Calculated properties

HISS gives Hf2CoIn in P4/mmm (spins alternating (100) planes) a net magnetic moment μ of 0.00 μ_B/atom. DFT-r2SCAN gives Pb7S3Se3Te in R3m (+2% equibiaxial strain in (0001)) a cell volume per atom of 29.5 Å³/atom. DFT-PBEsol predicts that NbW in Cmmm has a density of states within about 0.2 eV of the Fermi energy of 0.616 states/eV per atom and an average vF of 7.589 10⁵ m/s. SCAN predicts that Nb2PtNi3 in Pmm2 (remark: doubtful: it includes the strain energy of another functional's geometry) has an E_f of -0.38 eV per atom. DFT-r2SCAN predicts that In5Ga2As2Sb5 in R3m has an E_f of -0.26 eV per atom. HISS predicts that Co2ZnSn4 in R-3m has a density of states within about 0.2 eV of the Fermi energy of 0.323 states/eV per atom. MACE-MPA-0 (machine-learned potential) predicts that Pb2SnCd2Te5 in R3m (remark: without LO-TO splitting) has a highest optical phonon frequency at Γ of 131 cm-1. DFT (LDA) predicts that L12 Fe3Ga in Pm-3m (+2% uniaxial strain along [110]) has a density of states within about 0.2 eV of the Fermi energy of 0.601 states/eV per atom, an average vF of 2.539 10⁵ m/s, a DOS spin polarization near EF of -11.16 % and a maximum site-projected spin moment of 2.276 μB. Measurements on unstrained Fe3Ga (Fm-3m) find an ordered moment of 2.18 μB (for Fe, 298 K, site D).